An isolated 0.72 nm thick (100) slab of NiAl (space group Pm-3m) (conduction along [011] at 300 K, 5 layers of atoms, each face ending in aluminum) was studied in r2SCAN meta-GGA (remark: not checked against measurements; magnetic here, unlike the bulk, perhaps spuriously; another spin state competes), where its share of the ballistic conductance in the majority spin channel equals 60 %.